Compound, System, Theory, Remark, ΔBE(O 1s) relative to the O mean in the defect-free film [eV]
amorphous InGaZnO4, "O atom (neighbours Ga at 1.92 Å (which has 4 O), In at 2.12 Å (5 O), Zn at 2.19 Å (4 O), In at 2.29 Å (4 O); 2.54 Å from the defect) at an O vacancy holding one H (charge -1; as H on metal; the missing O was bonded to 3 In and 1 Zn; nearest metals In at 1.7 Å, Zn at 1.7 Å, In at 2.1 Å, In at 2.5 Å and Ga at 3.6 Å)", r²SCAN ΔSCF, "not checked against measurements; a learned potential made the glass; it may ionize in a larger cell; metals trap two of the electrons, and in HSE06 such forms are almost never as stable as charge +1; without the cell's charged background, about 0.2 eV higher per unit of positive charge", 0.20